Simulation summary

With PBEsol, we obtain for hexagonal Hf3AlN2 in P63/mmc, No. 194 an average surface energy of the equilibrium crystal shape of 2.032 J/m², a percentage area of the main crystallographic form in the equilibrium habit of 49 %, a flatness of the equilibrium crystal shape of 1, an elongation of the Wulff polyhedron of 1.23, a Wulff shape sphericity Ψ of 0.93 and an E_f of a 5 nm nanoparticle of -1.167 eV atom⁻¹.
Calculations on orthorhombic CoB in Pnma, No. 62 with r²SCAN yield an average surface energy of the equilibrium crystal shape of 2.81 J/m², a percentage area of the main crystallographic form in the equilibrium habit of 31 %, a flatness of the equilibrium crystal shape of 1.1, an elongation of the Wulff polyhedron of 1.14, a Wulff shape sphericity Ψ of 0.93 and an E_f of a 5 nm nanoparticle of -0.116 eV atom⁻¹.